MACE-MPA-0+D3(BJ) (machine-learned potential) run on monoclinic TiSn3S6Se2 (Cm), neutral S-on-Sn antisite defect (next to 5 S and 1 Se), supercell size: 24 atoms, reference: pure elements finished: energy of formation = 2.86 eV